Computed values

Task: estimate the RPBE//rev-vdW-DF2 result for CH2CHCCH2* → CH2CCHCH* + H* on Rh(111) (remark: not checked against measurements).
Answer: reaction energy (each species adsorbed separately) 0.04 eV

Q: What does r²SCAN-D4//ωB97X-D3(BJ) give for the gas-phase dissociative electron attachment e⁻ + AlMe2(OiPr) → AlMe2 + OiPr⁻ (remark: not checked against measurements)?
A: The thermochemical threshold energy at 0 K is 3.13 eV.

Task: estimate the r²SCAN+rVV10 result for wurtzite-structure GaN with 16.7% of its cation sites occupied by La ((0001) film, +2% epitaxial strain, one Ga40La8N48 SQS supercell) (remark: not checked against measurements).
Answer: static permittivity perpendicular to c (at fixed strain) 13.41 and static permittivity along c (at fixed strain) 14.72

Task: estimate the rev-vdW-DF2 result for CH3CHCH* → CH3CCH* + H* on the Si-terminated NiSi2(111) surface (remark: not checked against measurements).
Answer: reaction energy (each species adsorbed separately) 0.41 eV

Task: estimate the transition-state theory with Eckart tunneling on CCSD(T)//ωB97X-D3(BJ) result for the gas-phase ligand exchange WF6 + SiH2Cl2 → WHF5 + SiHCl2F (remark: not checked against measurements; its basis overbinds saddles with such heavy atoms, so the barrier is probably too low).
Answer: log10 of the rate constant in cm³ molecule⁻¹ s⁻¹ (100 °C, high-pressure limit) -29.1, log10 of the rate constant in cm³ molecule⁻¹ s⁻¹ (200 °C, high-pressure limit) -26.1, log10 of the rate constant in cm³ molecule⁻¹ s⁻¹ (300 °C, high-pressure limit) -24.1 and log10 of the rate constant in cm³ molecule⁻¹ s⁻¹ (400 °C, high-pressure limit) -22.6

Q: What does r²SCAN+rVV10 give for the band of the bend of SiH bonded to C and two Cl (2 modes per cell) at the reacting site after the step SiH2Cl2(g) → SiHCl2* + H* (at the two atoms of one dimer (bare Si and bare C)) on (2×1) reconstruction of clean Si(001) (lateral cell size 2.4 nm²) (remark: the product may have lower forms)?
A: The harmonic wavenumber (intensity-weighted mean) is 799 cm-1.

Task: estimate the rev-vdW-DF2 with spin-orbit coupling result for a vertical heterostructure of one MoS2 monolayer on one polar α-In2Se3-type Al2Se3 monolayer (2×2/√3×√3 stacking, 30° rotation, mismatch taken up by the polar layer, its sixfold-coordinated side facing MoS2 and its dipole pointing away) (remark: not checked against measurements).
Answer: valence band offset (MoS2's edge minus the polar layer's) 0.244 eV, valence band edge of MoS2 relative to the vacuum below the polar layer -4.203 eV, conduction band offset (MoS2's edge minus the polar layer's) 0.600 eV and conduction band edge of MoS2 relative to the vacuum below the polar layer -2.522 eV

Task: estimate the ωB97X-D3(BJ) result for the transition state of the gas-phase protolysis HfI4 + HCl → HfClI3 + HI (singlet path).
Answer: H-I distance (forming bond) 1.84 Å and H-I Mayer bond order (forming bond) 0.52

Q: What does ωB97M-V//ωB97X-D3(BJ) give for the gas-phase dissociative ionization e⁻ + TeOF2 → TeOF⁺ + F + 2 e⁻ (remark: not checked against measurements)?
A: The thermochemical threshold energy at 0 K is 13.53 eV.

Task: estimate the PBE0-D3(BJ) result for gaseous Zn(C2H5)(hfac) (hfac: hexafluoroacetylacetonate).
Answer: Zn-C distance (centre to ligand) 1.935 Å, shortest Zn-O distance (centre to ligand) 1.967 Å, longest Zn-O distance (centre to ligand) 1.982 Å, intrinsic atomic orbital charge on the central Zn 1.31 e and Bader charge on the central Zn 1.06 e

Q: What does rev-vdW-DF2 give for dimethylamine (DMA) on clean Ta(110) (intact molecule, surface coverage 0.81 nm^-2)?
A: The shortest bond from adsorbate N to surface Ta is 2.34 Å.

Task: estimate the ωB97X-D3(BJ) result for gaseous GeHCl2⁺ (singlet, cation of: dichlorogermyl radical).
Answer: harmonic wavenumber (mode 1 of 6 in ascending order) 159 cm-1, harmonic wavenumber (mode 2 of 6 in ascending order) 480 cm-1, harmonic wavenumber (mode 3 of 6 in ascending order) 503 cm-1, harmonic wavenumber (mode 4 of 6 in ascending order) 561 cm-1, harmonic wavenumber (mode 5 of 6 in ascending order) 699 cm-1 and harmonic wavenumber (mode 6 of 6 in ascending order) 2276 cm-1

Q: What does HSE06 on r²SCAN geometries give for a Ga atom (bonded to 5 O; 2.53 Å from the defect) at an O vacancy holding one H (charge +1; as H on metal; the missing O was bonded to 3 Ga; nearest metals Ga at 1.7 Å, Ga at 2.5 Å, Ga at 2.6 Å, Ga at 3.6 Å and Ga at 3.6 Å) in non-crystalline Ga2O3 (remark: such values missed their lab check; a learned potential made the glass; includes a lasting rearrangement of the glass)?
A: The quadrupole coupling C_Q of ⁷¹Ga is 25.2 MHz.

Task: estimate the r²SCAN result for the 90 O atoms in amorphous In-Ga-Zn oxide (In:Ga:Zn = 5:1:6) (defect-free, quenched sample 1) (remark: not checked against measurements; a learned potential made the glass).
Answer: mean initial-state O 1s binding-energy shift (of the 4 bonded to 1 Ga and 3 Zn, relative to the mean of all) 0.57 eV, mean initial-state O 1s binding-energy shift (of the 3 bonded to 2 In and 1 Ga, relative to the mean of all) 0.01 eV, mean initial-state O 1s binding-energy shift (of the 4 bonded to 2 In, 1 Ga and 1 Zn, relative to the mean of all) 0.17 eV, mean initial-state O 1s binding-energy shift (of the 6 bonded to 2 In and 1 Zn, relative to the mean of all) -0.28 eV, mean initial-state O 1s binding-energy shift (of the 18 bonded to 2 In and 2 Zn, relative to the mean of all) -0.05 eV and mean initial-state O 1s binding-energy shift (of the 15 bonded to 3 In and 1 Zn, relative to the mean of all) -0.07 eV

Task: estimate the PBEsol (partly with r²SCAN force constants) + T-matrix and Boltzmann transport result for H at an interstitial site (H_i) in BN [#216] (neutral charge state, 1 unpaired electron, defect concentration 1 × 10²⁰ cm⁻³) (remark: the same calculation in r2SCAN missed its lab check; leaves out scattering by the defect's spin or reorientation; from a small supercell, whose images affect the defect strongly).
Answer: reduction of the lattice thermal conductivity at 300 K 35 % and added thermal resistivity at 300 K 0.62 m K/kW

Q: What does LAK on r²SCAN geometries give for a Ga atom (with a share of the trapped electrons; neighbours O at 1.84, 1.90 and 2.01 Å; nearest metal Zn at 2.54 Å; 1.53 Å from the defect) at an O vacancy (charge 0; the missing O was bonded to 1 In, 1 Ga and 1 Zn; nearest metals Ga at 1.5 Å, Zn at 1.6 Å, In at 2.1 Å, In at 3.2 Å and In at 3.4 Å) in non-crystalline In–Ga–Zn oxide with [In]:[Ga]:[Zn] = 4:2:3 (remark: such values missed their lab check; a learned potential made the glass)?
A: The quadrupole coupling C_Q of ⁷¹Ga is -26.9 MHz and the field-gradient asymmetry η is 0.74.

Q: What does RPBE-D3(0) on r²SCAN+rVV10 geometries give for Ne/graphene (single atom, free-standing sheet, C₆-ring vacancy with its 6 edge atoms replaced by N) (remark: r2SCAN+rVV10 missed its lab check on the few such cases measured; partly strain, at r2SCAN+rVV10's lattice constant)?
A: The energy relative to the free gas (at the transition state for passing through) is 0.182 eV and the barrier to pass through the sheet from its physisorption well is 0.226 eV.

Task: estimate the r²SCAN+rVV10 result for ZnEt2 adsorbed on fluorinated monoclinic ZrO2(-111), with 18.0 F per nm² (intact molecule, surface coverage 0.75 nm^-2) (remark: the surface is metastable, as it has a lower form; a bond of the surface opens).
Answer: net Bader charge on the adsorbate 0.13 e and vacuum level shift on adsorption -0.33 eV

Q: What does HSE give for Si_2O≡Si dangling bond near the Si(001)/HfSiO4 interface (depth 0.6 Å in the Si, lower (001) face against HfSiO4, interface 2) (remark: one site in one model; this method failed its lab check)?
A: The transition level above valence band of Si (+1/0) is 0.37 eV, the transition level below conduction band of Si (+1/0) is 0.76 eV, the transition level above valence band of amorphous HfSiO4 (+1/0) is 3.70 eV and the transition level below conduction band of amorphous HfSiO4 (+1/0) is 2.20 eV.

Task: estimate the RPBE//rev-vdW-DF2 result for H2 adsorbed on the MeCp-precovered Ir(111) surface (1.2 MeCp/nm²) (simulation cell of 1.61 nm² in the surface plane) (remark: the same calculation in rev-vdW-DF2 missed its lab check on clean surfaces; the clean surface's cell may differ in width).
Answer: change in adsorption energy from the clean surface (positive if weaker) -0.01 eV

Task: estimate the B2GP-PLYP-D3(BJ)//ωB97X-D3(BJ) result for gaseous MoCp⁻ (septet, anion of: (cyclopentadienyl)molybdenum) (remark: the singlet is spin-contaminated, so the true gap may differ much).
Answer: electronic energy of the singlet relative to the septet 0.55 eV

Q: What does PBEsol + Boltzmann transport with a constant mean free path give for SrIn [#43] (at the r2SCAN equilibrium geometry, lattice constants ordered c < a < b) (remark: not checked against measurements)?
A: The transverse orbital magnetoresistance Δρ/ρ (averaged over three axes, with field times mean free path at 100 T nm) is 4.8 %, the transverse orbital magnetoresistance Δρ/ρ (averaged over three axes, with field times mean free path at 1000 T nm) is 130 %, the longitudinal orbital magnetoresistance Δρ/ρ (averaged over three axes, with field times mean free path at 100 T nm) is 1.3 % and the longitudinal orbital magnetoresistance Δρ/ρ (averaged over three axes, with field times mean free path at 1000 T nm) is 21 %.

Q: What does optB88-vdW//rev-vdW-DF2 give for Al(CH3CH(CH2)CH3)(Me-amd)* → Al(CH3CH(CH2)CH3)* + Me-amd* on the Al/Co-terminated CoAl(110) surface (Me-amd: N,N'-dimethylacetamidinate) (remark: the same calculation in rev-vdW-DF2 missed its lab check)?
A: The activation barrier from the adsorbed reactant is 0.26 eV.

Q: What does PBEsol on rescaled r²SCAN geometries (VASP) give for Sb on Ge's site at the intrinsic stacking fault on (111) in Ge [Fd-3m] (charge 0, with its carrier, as in a heavily doped crystal) (remark: not checked against measurements)?
A: The segregation energy (on the site nearest the fault plane, negative if bound) is -0.065 eV.

Q: What does r²SCAN give for an O vacancy with added N near the interface of amorphous Al2O3 on amorphous In3GaZn2O8 (5.2 Å into the amorphous Al2O3 from interface 1) (remark: one site in one model; not checked against measurements)?
A: The binding energy (positive if bound) relative to a free N atom (charge +1 before and after) is 4.65 eV and the binding energy (positive if bound) relative to a free N atom (charge 0 before and after) is 6.57 eV.

Q: What does r²SCAN give for a Zn atom (bonded to 4 O; 2.73 Å from the defect) at an O vacancy (charge 0; the missing O was bonded to 3 In and 1 Zn; nearest metals In at 2.0 Å, In at 2.0 Å, In at 2.7 Å, Zn at 2.7 Å and Zn at 2.9 Å) in a-In-Zn-O (cation ratio In:Zn = 1:3) (remark: such values missed their lab check; a learned potential made the glass; it may ionize in a larger cell; the sign means little, as η is near 1)?
A: The quadrupole coupling C_Q of ⁶⁷Zn is -24.1 MHz and the field-gradient asymmetry η is 0.98.

Task: estimate the HSE06 on r²SCAN geometries result for 3C-SiC (F-43m) with Al on 6.25% of the Si sites (3.0×10²¹ cm⁻³) (periodic array of neutral dopants, at the undoped r2SCAN lattice, no spin-orbit coupling) (remark: not checked against measurements).
Answer: Fermi level below the valence band edge 0.239 eV and Fermi level below the conduction band edge 2.365 eV

Q: What does r²SCAN ΔSCF give for an O atom (neighbours Ga at 1.93 Å (which has 5 O), Zn at 2.00 Å (4 O), Ga at 2.00 Å (5 O), In at 2.32 Å (6 O); 2.28 Å from the defect) at an O vacancy holding one H (charge -1; as H on metal; the missing O was bonded to 1 In, 1 Ga and 2 Zn; nearest metals Zn at 1.6 Å, Zn at 1.9 Å, Ga at 2.2 Å, In at 2.6 Å and Ga at 3.0 Å) in amorphous InGaZnO4 generated with a cooling rate of 3 K/ps (remark: not checked against measurements; a learned potential made the glass; metals trap two of the electrons, and in HSE06 such forms are almost never as stable as charge +1; without the cell's charged background, about 0.2 eV higher per unit of positive charge)?
A: The core-level O 1s binding-energy shift (relative to its element's mean in the defect-free film) is 0.23 eV.

Q: What does optB88-vdW//r²SCAN+rVV10 give for the reaction Ru(PhEt)(Et-chd) → Ru(PhEt)* + Et-chd* (Ru(PhEt)(Et-chd) = (1-ethyl-1,4-cyclohexadiene)(ethylbenzene)ruthenium) at a full inhibitor layer of aniline (bound by aniline → C6H6N* + ½ H2; 4.5 per nm²), less one molecule per cell, on bare TiN(100) (1.78 nm² cell) (remark: not checked against measurements; its electronic state is in doubt)?
A: The reaction energy (from the separated reactants to the adsorbed products) is -1.11 eV.

Q: What does PBE0-D3(BJ)//ωB97X-D3(BJ) give for the gas-phase ion-pair formation e⁻ + MoCp(allyl)(CO) → Mo(allyl)(CO)⁺ + Cp⁻ + e⁻ (remark: not checked against measurements; a ground state's spin is unsure)?
A: The thermochemical threshold energy at 0 K is 9.20 eV.

Q: What does harmonic transition-state theory on optB88-vdW//rev-vdW-DF2 give for the reaction Mo(acac)* + H* → Mo* + Hacac* on Mo(321) (Hacac: acetylacetone (enol), acac: acetylacetonate) (remark: the same calculation in rev-vdW-DF2 missed its lab check on barriers; a much lower path may exist; only an estimate, as no saddle converged)?
A: The log10 of the forward rate constant in s⁻¹ (200 °C, per site at unit coverages) is -13.3, the log10 of the forward rate constant in s⁻¹ (300 °C, per site at unit coverages) is -8.4, the log10 of the forward rate constant in s⁻¹ (400 °C, per site at unit coverages) is -5.0 and the log10 of the backward rate constant in s⁻¹ (300 °C, per site at unit coverages) is 3.1.

Task: estimate the RPBE result for the Al-terminated θ-CuAl2(110) / Si-terminated fluorite CoSi2(111) junction (written bottom/top, 4:7 surface unit cells matched, mismatch strain up to 1.8%, each crystal twisted by 9° from the previous one (close-packed rows)) (remark: the same calculation in r2SCAN missed its lab check; an idealized interface; a lower structure may exist).
Answer: work of adhesion (between the lower CuAl2 and the upper CoSi2) 1.50 J/m²